First-principles data

AlBaCaPt [R3m] by r2SCAN+rVV10 → E$_{exfol}$ 39.1 meV/Å^2, exfoliation energy E$_{exf}$ 157 meV per atom, exfoliation energy from a more stable stacking 40.0 meV/Å^2, single-layer electronic density of states at the Fermi energy 0.88 per eV per atom, vacuum potential jump across the isolated layer 0.19 eV
Sn2SeS [P21/m] by r2SCAN+rVV10 → E$_{exfol}$ 32.2 meV/Å^2, exfoliation energy E$_{exf}$ 148 meV per atom, vacuum potential jump across the isolated layer 0.01 eV